At the B3LYP-D4/C-PCM level, the first intermediate in the aqueous cleavage of the Zn-O bond of Zn(OH)(H2O)2-OZn(OH)(H2O)2 (a cluster model of an oxide of In, Ga, Zn or Sn, such as IGZO or ITO) by HF2⁻ (3 further explicit waters, etchant at 1 mol/L, a path on which the metal first binds the new group; at this point: with the bond whole and a new group other than water on the metal) shows a distance between the central Zn and the leaving O of 1.978 Å, a zinc–fluorine distance in the new bond of 1.951 Å and a ∠(new bond, bond to LG) of 105 degrees.
According to HSE06, substitutional Re on the Zn site in ZnO (charge +2, spin 3/2, about Cs symmetry, nucleus: Zn with 4 O at 1.90 to 2.15 Å, 3.02 Å from the atom with the most spin) (remark: the isotropic part lacks core polarization) has a ⁶⁷Zn A-tensor principal value closest to zero of 6.08 MHz, a middle ⁶⁷Zn A-tensor principal value (ordered by magnitude) of 6.26 MHz and a principal component of A(⁶⁷Zn) with the largest absolute value of 6.69 MHz.
According to PBEsol on HSE06 geometries, the Al vacancy paired with a H interstitial defect in θ-Al2O3 (space group C2/m) (charge -1, spin 1/2, on the Al site with 4 O at a mean 1.77 Å, about Cs symmetry, nucleus: O with 2 Al at 1.89 to 1.90 Å, with the most spin) has an a_iso(¹⁷O) of -30.6 MHz, an axial component of the ¹⁷O hyperfine tensor, (A∥ − A_iso)/2 of -107 MHz, a ¹⁷O quadrupole coupling constant of -11.8 MHz and a ∫(ρ↑ − ρ↓) dV over the atom's Voronoi cell of 0.723 electrons.
According to r2SCAN with half a core hole, an O atom (of a hydroxyl; neighbours Zn at 2.00 Å (which has 4 O), In at 2.18 Å (6 O), In at 2.26 Å (6 O); H at 1.011 Å; 1.01 Å from the defect) at interstitial H (charge +1; as a hydroxyl; nearest metals Zn at 2.3 Å, In at 2.6 Å, In at 2.7 Å, In at 2.8 Å and In at 2.8 Å) in a-In-Zn-O (cation ratio In:Zn = 2:1) (remark: such values missed their lab check; a learned potential made the glass) has a ΔE_onset (O K-edge XAS, relative to the same atom without the defect) of 1.97 eV and an O K-edge absorption centroid shift relative to the same atom without the defect of 2.11 eV.
At the HSE06 on r2SCAN+rVV10 geometries level, a Pca2_1 HfO2 (010) slab in vacuum (6 cation layers) (polar axis c, with 2 NH3 taken up on each face per 26 Å² cell) (remark: not checked against measurements) shows a specific surface energy (mean of both faces, relative to the crystal and free NH3 at 0 K) of 0.61 J m⁻² and a ΔE vs. bulk m-phase (P21/c) and free NH3 at 0 K of 239.7 meV per cation.
At the LAK ΔSCF on r2SCAN geometries level, an O atom (of a hydroxyl; neighbours Ga at 1.91 Å (which has 4 O), Ga at 1.98 Å (4 O); H at 0.988 Å; 0.99 Å from the defect) at interstitial H (charge -1; as a hydroxyl; nearest metals Ga at 2.5 Å, Ga at 2.5 Å, Ga at 2.7 Å, Ga at 2.9 Å and Zn at 2.9 Å) in a-In–Ga–Zn–O with cation ratio In:Ga:Zn = 1:4:1 (remark: a learned potential made the glass; metals trap two of the electrons, and in HSE06 such forms are almost never as stable as charge +1; includes a lasting rearrangement of the glass; without the cell's charged background, about 0.2 eV higher per unit of positive charge) shows an O 1s core-level binding energy shift relative to the O average in the defect-free film of 1.25 eV.
At the optB88-vdW//rev-vdW-DF2 level, MoO2F2 adsorbed on the Mo(110) surface precovered with 7.1 × 10^14 CH3/cm² (1.12 nm² cell) (remark: the same calculation in rev-vdW-DF2 missed its lab check on clean surfaces; it may split as it lands) shows a change in adsorption energy relative to the clean surface (positive = weaker binding) of 1.08 eV.
According to RPBE//rev-vdW-DF2, Si3H8* ⟶ SiH3SiH2SiH2* + H* on a 6.3 nm⁻² Cl-precovered, Si-terminated PtSi(011) surface (b < a < c) (1.58 nm² cell) (remark: the surface itself rearranges; the reactant is unbound in this method, so this means little) has an activation energy from the adsorbed reactant of 1.73 eV.
According to ωB97M-V//ωB97X-D3(BJ), gaseous MnCp(C2H4)(CO)2⁻ (in loosely held pieces, anion of: dicarbonyl(cyclopentadienyl)(ethylene)manganese) has a ground state multiplicity M of 2.
According to dielectric-dependent range-separated hybrid r2SCAN, Se adatom on freestanding monolayer 1T-ZrSe2 (remark: a charge is only barely stable; such values missed their lab check) has an ε(+2/0) − Ev of 0.12 eV, an Ec − ε(+2/0) of 1.70 eV and an ε(+2/0) vs. vacuum of -6.37 eV.
According to harmonic transition-state theory on rev-vdW-DF2, the reaction Zr(cyclo[CCHCHCHCH])(CH3)2(Cp)* → Zr(CH3)2(Cp)* + cyclo[CCHCHCHCH]* on Al-terminated D023-ZrAl3(110) (remark: this method missed its lab check on barriers; no saddle was found on the path) has a decadic logarithm of the forward rate coefficient in s⁻¹ at 200 °C of 11.2, a decadic logarithm of the forward rate coefficient in s⁻¹ at 300 °C of 11.6, a decadic logarithm of the forward rate coefficient in s⁻¹ at 400 °C of 11.8 and a log10 kb (s⁻¹ per site, unit coverages) at 300 °C of 10.4.
According to r²SCAN, an H atom (of a hydroxyl; nearest O at 1.008 and 1.65 Å; its O has Zn at 1.98 Å (which has 4 O), Zn at 2.02 Å (4 O), Zn at 2.03 Å (4 O)) at interstitial H (charge +1; as a hydroxyl; nearest metals Zn at 2.4 Å, Zn at 2.5 Å, Zn at 2.5 Å, Zn at 2.6 Å and Zn at 2.6 Å) in a-Ga-Zn-O (cation ratio Ga:Zn = 1:5) (remark: such values missed their lab check, which had only other elements; a learned potential made the glass) has a ²H quadrupole coupling C_Q (eQV_zz/h) of 0.174 MHz and a ηQ of 0.03.
According to r2SCAN on HSE06 geometries, substitutional C on the Si site paired with substitutional S on the O site in α-quartz SiO2 (charge +1, spin 1/2, about C1 symmetry, nucleus: C with 3 O at 1.28 Å, part of the defect, 2.71 Å from the atom with the most spin) has a ∫(ρ↑ − ρ↓) dV over the atom's Voronoi cell of -0.002 electrons.
According to a mean-field microkinetic model on optB88-vdW//rev-vdW-DF2 (worse than guessing on published processes), thermal ALD of TaN on N-terminated ε-TaN(10-11) from Ta(N(CH3)2)5, then H2, then NH3 (doses: 10 Pa for 2 s then 100 Pa for 10 s then 100 Pa for 10 s, with 5 s purges) (remark: this model missed its lab check; the model lacks some of a nitride's states, so a lack of growth may be false; the model has no sink for the precursor's carbon, so any that stays limits growth; no growth of TaN; that may be false, as this functional puts deposition too far uphill) has a net growth per cycle of nitrogen at a deposition temperature of 100 °C of 0.00 atoms/nm², a net growth per cycle of tantalum at a deposition temperature of 100 °C of 0.00 atoms/nm², a net growth per cycle of nitrogen at a deposition temperature of 200 °C of 0.00 atoms/nm², a net growth per cycle of tantalum at a deposition temperature of 200 °C of 0.00 atoms/nm², a net growth per cycle of nitrogen at a deposition temperature of 300 °C of 0.13 atoms/nm² and a net growth per cycle of tantalum at a deposition temperature of 300 °C of 0.078 atoms/nm².
At the PBEsol on rescaled r2SCAN geometries level, C trapped at a vacancy of Ti in TiN (space group Fm-3m) (remark: not checked against measurements) shows a log₁₀(N_vac/N_host) for a trapped C fraction of 0.5 at T = 100 °C of -17.1, a log₁₀(N_vac/N_host) for a trapped C fraction of 0.5 at T = 400 °C of -9.5 and a log₁₀(N_vac/N_host) for a trapped C fraction of 0.5 at T = 800 °C of -5.9.
At the level of a collision-limit estimate on CCSD(T)//PBE0-D3(BJ), the gas-phase reaction Ti(NMe2)3(Me-amd) → Ti(NMe2)3 + Me-amd (Me-amd: N,N'-dimethylacetamidinato) (remark: not checked against measurements; the program warned about an electronic state) shows a log10 of an upper bound on the high-pressure rate constant in s⁻¹ at 200 °C of -24.2, a log10 of an upper bound on the high-pressure rate constant in s⁻¹ at 300 °C of -16.4 and a log10 of an upper bound on the high-pressure rate constant in s⁻¹ at 400 °C of -11.0.
According to optB88-vdW//rev-vdW-DF2, the step HBr* → Br* + H* on the Al-terminated Al3Ti(110) surface with a Br precoverage of 8.6 nm⁻² (1.4 nm² cell) (remark: the same calculation in rev-vdW-DF2 missed its lab check on clean surfaces' barriers; the surface itself rearranges; the layer rearranges into a lower form than its reference; the layer has a lower arrangement that the search missed; counts from the reactant's rearranged layer; may include a further rebuilding of the surface) has an activation energy from the adsorbed reactant of 1.00 eV.
According to RPBE, As replacing Si at the coincidence-lattice interface between Si-terminated NiSi2(111) and Ta-terminated TaN(0001) in the WC structure (one solute atom per 0.88 nm², matched at 7:12 surface cells, rotated by 10.9°, TaN strained by -1% and -1%) (remark: the same calculation in r2SCAN missed its lab check; an idealized interface, with no sites tried inside the TaN; the conductor would break within itself first) has a Rice-Wang change in work of separation per solute atom, solute on the NiSi2 fracture surface (negative if embrittling) of -0.70 eV.
According to r²SCAN, the 13 non-hydroxyl O atoms (those within 4 Å of the defect) at interstitial H (charge +1; as a hydroxyl; nearest metals Ga at 2.4 Å, Ga at 2.4 Å, Zn at 2.6 Å, Zn at 2.7 Å and In at 2.8 Å) in a-In–Ga–Zn–O with cation ratio In:Ga:Zn = 1:2:1 (remark: not checked against measurements; a learned potential made the glass; without the cell's charged background, about 0.2 eV higher per unit of positive charge) has an average initial-state O 1s core-level binding energy shift relative to the same atoms in the defect-free structure of 0.12 eV.
At the HSE06 ΔSCF on r2SCAN geometries level, substitutional N on the O site paired with substitutional P on the Si site in hafnon (HfSiO4) (charge 0, atom: N with 1 P at 1.55 Å and 2 Hf at 2.11 to 2.21 Å, part of the defect) (remark: such values missed their lab check) shows a N 1s binding energy minus that of nitrogen substituting for oxygen in charge state -1 of 1.34 eV.
According to r2SCAN molecular dynamics, one impact of a neutral 50 eV Ar atom on Si0.5Ge0.5(100)-p(2×2) (clean, buckled dimers) (incident along the normal, on a line that passes 0.80 Å from Ge at the top and 1.81 Å from Ge 1.5 Å below the top, slab at 0 K, depths below the host's highest atom, negative above it) (remark: one trajectory, not a mean) has an instantaneous projectile kinetic energy (t = 24.1 fs) of 20.05 eV, an instantaneous projectile kinetic energy (t = 30.4 fs) of 23.17 eV, an instantaneous projectile kinetic energy (t = 42.5 fs) of 23.64 eV, an instantaneous projectile kinetic energy (t = 75.5 fs) of 0.59 eV, an instantaneous projectile kinetic energy (t = 198.7 fs) of 0.45 eV and an instantaneous projectile kinetic energy (t = 276.7 fs) of 0.60 eV.
At the LAK on r2SCAN geometries level, a Ga atom (neighbours O at 1.80, 1.87 and 1.90 Å; H at 1.60 Å; nearest metal Ga at 2.83 Å; 1.6 Å from the defect) at an O vacancy holding one H (charge +1; as H on metal; the missing O was bonded to 2 Ga and 2 Zn; nearest metals Ga at 1.7 Å, Ga at 2.2 Å, Zn at 2.5 Å, Zn at 2.5 Å and Zn at 2.9 Å) in a-Ga-Zn-O (cation ratio Ga:Zn = 2:1) (remark: such values missed their lab check; a learned potential made the glass) shows a ⁷¹Ga C_Q of -21.1 MHz and a ηQ of 0.78.
At the r2SCAN+rVV10 level, the band of the C-H stretch of CH bonded to two C (4 modes per cell) at the reacting site after the step RuCp2 → Ru(C5H5)* + C5H5* on bare aluminum (111) substrate (1.1 nm² cell) (remark: not checked against measurements; the product may have lower forms) shows a surface-normal component of the infrared intensity per cell of 0.6 km/mol.
At the rev-vdW-DF2 level, Ru(CH2CHCHCH2)(CO)3 adsorbed on the Ru(0001) surface precovered with 7.5 × 10^14 NH/cm² (1.59 nm² cell) (remark: a ligand is bound by another atom than usual; the layer has a lower arrangement that the search missed) shows a shortest Ru-Ru bond length at the adsorbate/surface interface of 2.60 Å, a nearest-neighbour C_ads–Ru_surf distance of 1.99 Å, a maximum Ru–C bond distance in the adsorbate of 2.35 Å, a longest C-C bond length in the adsorbate of 1.45 Å, a maximum C–O bond distance in the adsorbate of 1.25 Å and a r(Ru–O) within the adsorbate of 2.30 Å.
According to harmonic transition-state theory on r2SCAN+rVV10//rev-vdW-DF2, the reaction Rh(EtCp)(chd)* → Rh(EtCp)* + chd* on Rh(211) precovered with 1.1 (EtCp) per nm² (1.78 nm² cell, chd: 1,3-cyclohexadiene) (remark: the same calculation in rev-vdW-DF2 missed its lab check on clean surfaces' barriers; an adsorbate's ring lies on the surface, and has nearly left its metal; DFT didn't follow the whole path; the slab's lower magnetic state isn't used; may be too fast, as any rise to the separated fragments isn't counted) has a decadic logarithm of the forward rate coefficient in s⁻¹ at 200 °C of 11.0, a decadic logarithm of the forward rate coefficient in s⁻¹ at 300 °C of 11.5 and a decadic logarithm of the forward rate coefficient in s⁻¹ at 400 °C of 11.8.
According to HSE06 on r2SCAN geometries, a Ga atom (bonded to 4 O at 1.81 to 1.89 Å) in a-In-Ga-O (cation ratio In:Ga = 1:1) (defect-free, quenched sample 7) (remark: such values missed their lab check; a learned potential made the glass) has a ⁷¹Ga C_Q of 18.5 MHz.
At the HSE06 level, substitutional H on the Se site in ZnSe (charge +1, H relaxed off the site) shows an on-site force constant of H along the softest direction of 1.4 eV/Å², a H self-force constant in the principal direction of intermediate stiffness of 2.1 eV/Å² and a H self-force constant along the stiffest principal axis of 4.9 eV/Å².
According to r2SCAN+rVV10, a w-GaN(0001) capacitor with SrO-terminated SrVO3(001) electrodes under short-circuit boundary conditions (8 cation planes thick, cubic perovskite SrVO3 strained to fit the film, abrupt single-domain model) (remark: not checked against measurements; an electrode reconstructed; sensitive to spin; carriers spilled into the film in r2SCAN+rVV10, so barriers and fields reflect a pinned band edge, not the interface) has a dielectric displacement at the film centre of 116.8 μC cm⁻².
According to LAK with a full core hole on r2SCAN geometries, the mean spectrum of 64 random O atoms in a-In–Ga–Zn–O with cation ratio In:Ga:Zn = 2:3:1 (defect-free, 1 eV broadening, energy scale calibrated to ZnO's measured peak) (remark: such values missed their lab check; a learned potential made the glass) has an oxygen K-edge XAS onset (0.25 Mb cross-section threshold) of 532.08 eV, an O K-edge XAS intensity-weighted average energy (IWAE, 528–548 eV) of 538.55 eV and an energy of the sole O K-edge XANES peak of 534.3 eV.
At the r²SCAN level, a Ga atom (with a share of the trapped electrons; neighbours O at 1.89, 1.89 and 1.99 Å; nearest metal Zn at 2.50 Å; 1.43 Å from the defect) at an O vacancy with one H 2.4 Å away (charge -1; as H on metal; the missing O was bonded to 2 Ga and 1 Zn; the metals nearest to the vacant site are Zn at 1.4 Å, Ga at 1.4 Å, Ga at 2.0 Å, Zn at 3.4 Å and Zn at 3.7 Å) in a-InGaZnO4 (cooling rate 3 K/ps) (remark: not checked against measurements; a learned potential made the glass; it may ionize in a larger cell; metals trap two of the electrons, and in HSE06 such forms are almost never as stable as charge +1; without the cell's charged background, about 0.2 eV higher per unit of positive charge; with the core hole its sign may differ) shows a Ga 1s BE shift (initial state only) vs. mean Ga BE of the defect-free film of -0.33 eV and a ΔEB(Ga 1s, initial state) with respect to the same site in the defect-free cell of 0.04 eV.
At the HSE06-D3(BJ)//r2SCAN+rVV10 level, a neutral Ga atom on Si's site in hydrogen-passivated silicon (110) surface (1.25 nm² cell) (remark: its k-points omit Γ, so the gap may be too wide) shows a calculated gap of the thin slab with its surface states (with Ga in the top atomic layer, without that site's H) of 1.86 eV, a highest occupied level of the slab (with Ga in the top atomic layer, without that site's H, relative to vacuum) of -5.16 eV and a lowest unoccupied level of the slab (with Ga in the top atomic layer, without that site's H, relative to vacuum) of -3.30 eV.
According to r²SCAN, substitutional Ca on the Ga site paired with substitutional P on the N site in GaN (in its lowest form at each charge) (remark: the pair may not be bound; not checked against measurements) has a defect relaxation volume in charge state -1 at EF = E_VBM of 24.3 Å³, a relaxation volume (charge state -1, electron reservoir at the CBM) of 18.6 Å³, a dE_f/dε_∥ ((001) biaxial strain, tension positive, charge state -1, EF = E_VBM) of -530 meV/% and a first derivative of the defect formation energy with respect to tensile strain, [100] uniaxial stress, q = -1, Fermi level pinned at the top of the valence band of -179 meV/%.